trigonal ordered Hf0.5Ti0.5Se2 (P-3m1) was studied in PBE+D3(BJ), where its density of states within about 0.4 eV of the Fermi level equals 0.237 states/eV per atom. Within GGA-PBE, monoclinic ordered Al0.25In0.25Ga0.5Sb (Pm) is found to have a density of 5.042 g/cm³, a mean distance to the nearest neighbour of 2.714 Å, a lattice constant a of 6.314 Å, a lattice constant b of 4.470 Å, a lattice constant c of 8.966 Å and a β of the conventional cell of 90.03 °. Within GGA-PBE, the (110) surface of rock-salt HfN (Fm-3m) (6.4 Å film) (remark: doubtful: it includes the strain energy of another functional's geometry) is found to have a surface energy of 2.82 J/m2. triclinic ordered Sn0.25Si0.75S0.25Se1.75 (P1) was studied in r²SCAN+D3(BJ) (remark: doubtful: it includes the strain energy of another functional's geometry), where its formation energy equals -0.50 eV/atom. the rhombohedral CaGeSi(11-20) surface (R3m) (film thickness 9.8 Å) was studied in GGA-PBE, where its mean distance to the nearest neighbour equals 2.619 Å, its distance between the film's outermost nuclei equals 8.256 Å and its shortest distance between two atoms equals 2.397 Å. Within GGA-PBEsol, substitutional P on the O site (4-fold site) in orthorhombic HfO2 (Pbca) (site fraction 1/32) is found to have a computed widest gap near the Fermi level of 2.117 eV and a computed gap between filled and empty levels of 0.470 eV. When undoped HfO2 (phase not stated) is measured, the band gap is 5.9 eV. the orthorhombic WTiO4(010) surface (Cmmm) (film thickness 3.4 Å) was studied in r²SCAN, where its density of states within about 0.2 eV of the Fermi level equals 0.635 states/eV per atom. Within GGA-PBEsol, Al2InB3Sb3As3 (Cm) is found to have a computed band gap of 0.00 eV.